First-principles data

* rhombohedral Li₂N₄Zr₃ (space group R-3m): r²SCAN minimum over directions of the r2SCAN phonon-limited resistivity ρ at 300 K 59.86 micro-ohm cm, resistivity anisotropy ρ_max/ρ_min (r2SCAN) 25.89, phonon contribution to the resistivity at 77 K (Ziman formula, r2SCAN meta-GGA) 11.09 micro-ohm cm, temperature coefficient of the phonon-limited resistivity at 300 K in r2SCAN 0.402 % per K, r2SCAN Drude scattering time τ at 300 K 3.2 fs, r2SCAN plasma frequency 4.18 eV
* rhombohedral B₂Hf₂N (space group R-3m): r²SCAN minimum over directions of the r2SCAN phonon-limited resistivity ρ at 300 K 10.52 micro-ohm cm, resistivity anisotropy ρ_max/ρ_min (r2SCAN) 1.05, phonon contribution to the resistivity at 77 K (Ziman formula, r2SCAN meta-GGA) 1.06 micro-ohm cm, temperature coefficient of the phonon-limited resistivity at 300 K in r2SCAN 0.456 % per K, r2SCAN Drude scattering time τ at 300 K 12.1 fs, r2SCAN plasma frequency 6.15 eV